Simulation summary

wurtzite ZnO with Na on 8.33% of the cation sites and compensating vacancies on 4.17% of the O sites (stress-free, one quasi-random Zn44Na4O46 cell, single domain) was studied in r2SCAN+rVV10 (remark: not checked against measurements), where its elastic constant C11 equals 165 GPa, its elastic constant C12 equals 104 GPa, its elastic constant C13 equals 91 GPa, its elastic constant C33 equals 175 GPa and its elastic constant C44 equals 30 GPa.
wurtzite ZnO with Na on 8.33% of the cation sites and Sc on 8.33% of the cation sites (stress-free, one quasi-random Zn40Na4Sc4O48 cell, single domain) was studied in r2SCAN (remark: not checked against measurements), where its elastic constant C11 equals 188 GPa, its elastic constant C12 equals 118 GPa, its elastic constant C13 equals 101 GPa, its elastic constant C33 equals 165 GPa and its elastic constant C44 equals 37 GPa.
wurtzite ZnO with Zr on 2.08% of the cation sites and compensating vacancies on 2.08% of the cation sites (stress-free, one quasi-random Zn46ZrO48 cell, single domain) was studied in LDA (remark: not checked against measurements), where its elastic constant C11 equals 207 GPa, its elastic constant C12 equals 130 GPa, its elastic constant C13 equals 113 GPa, its elastic constant C33 equals 214 GPa and its elastic constant C44 equals 37 GPa.
Within r2SCAN+rVV10, HfO2 in the polar orthorhombic Pca2_1 structure with Y replacing 12.5% and Ge replacing 6.25% of the cations, charge-balanced by vacancies on 3.12% of the O sites (stress-free, one quasi-random Hf26Y4Ge2O62 cell, single domain, axis 1 the long one and 3 along the polarization as counted from fluorite) (remark: not checked against measurements) is found to have an elastic constant C11 of 342 GPa, an elastic constant C22 of 377 GPa, an elastic constant C33 of 366 GPa, an elastic constant C23 of 121 GPa, an elastic constant C13 of 103 GPa and an elastic constant C12 of 130 GPa.
Within r2SCAN+rVV10, polar o-Hf0.5Zr0.5O2 with 12.5% of the cations replaced by Ti ((111) film at +2% biaxial strain, one quasi-random Hf14Zr14Ti4O64 cell, single domain, axis 1 the long one and 3 along the polarization as counted from fluorite) (remark: not checked against measurements) is found to have an elastic constant C11 of 153 GPa, an elastic constant C22 of 330 GPa, an elastic constant C33 of 340 GPa, an elastic constant C23 of 82 GPa, an elastic constant C13 of 6 GPa and an elastic constant C12 of 29 GPa.
Within PBEsol, N,F-codoped polar orthorhombic Hf0.5Zr0.5O2 (Pca2_1) with N on 3.12% and F on 3.12% of the anion sites (stress-free, one quasi-random Hf16Zr16O60N2F2 cell, single domain, axis 1 the long one and 3 along the polarization as counted from fluorite) (remark: not checked against measurements) is found to have an elastic constant C11 of 380 GPa, an elastic constant C22 of 387 GPa, an elastic constant C33 of 388 GPa, an elastic constant C23 of 133 GPa, an elastic constant C13 of 117 GPa and an elastic constant C12 of 149 GPa.
polar orthorhombic (Pca21) Hf0.25Zr0.75O2 with Ca on 6.25% of the cation sites and compensating vacancies on 3.12% of the O sites (stress-free, one quasi-random Zr23Hf7Ca2O62 cell, single domain, axis 1 the long one and 3 along the polarization as counted from fluorite) was studied in r2SCAN+rVV10 (remark: not checked against measurements), where its elastic constant C11 equals 351 GPa, its elastic constant C22 equals 362 GPa, its elastic constant C33 equals 367 GPa, its elastic constant C23 equals 124 GPa, its elastic constant C13 equals 115 GPa and its elastic constant C12 equals 144 GPa.
polar Pca2₁ HfO2 with cation-site fractions of 9.38% Al and 9.38% V (stress-free, one quasi-random Hf26Al3V3O64 cell, single domain, axis 1 the long one and 3 along the polarization as counted from fluorite) was studied in LDA (remark: not checked against measurements), where its elastic constant C11 equals 324 GPa, its elastic constant C22 equals 368 GPa, its elastic constant C33 equals 371 GPa, its elastic constant C23 equals 130 GPa, its elastic constant C13 equals 104 GPa and its elastic constant C12 equals 138 GPa.